Calculated properties

Task: estimate the DFT (LDA) result for SrLi2S2 (space group P-3m1).
Answer: elastic constant C13 31.11 GPa, elastic constant C33 102.0 GPa, elastic constant C44 39.45 GPa, Poisson's ratio (Hill average) 0.217, longitudinal speed of sound in a polycrystal 5.817 km/s and transverse speed of sound in a polycrystal 3.497 km/s

Task: estimate the DFT-r2SCAN result for BaPdInSi2 (space group I4mm).
Answer: formation energy -0.47 eV/atom